Compound; Space group; Functional; Remark; Average electron effective mass [m0]
VPtGa; F-43m, #216; r²SCAN; -; 0.24
FrRb2TaO4; I-42m; r²SCAN; -; 0.46
Mg3Zn2S3Se2; R3m, #160; r²SCAN; -; 0.19
Li2PbF6; P-31m; PBEsol; -; 0.84
Na4Sn2Se3STe2; P1, #1; r²SCAN; -; 0.43
CsRb3Pd2Te4; C2, #5; PBEsol; doubtful; 0.47
VPb2I6; C2/m, #12; r²SCAN+rVV10; doubtful; 1.57
NaLiSeO4; F-43m, #216; r²SCAN; -; 0.62
Ba3OTe2; P-3m1; OFR2; -; 0.42
PbAg2Se2; P-3m1, #164; r²SCAN; -; 0.15
SrAl2S2Se2; Cccm, #66; MVS; -; 0.74
BaAl2Se2Te2; Cccm; MVS; -; 0.46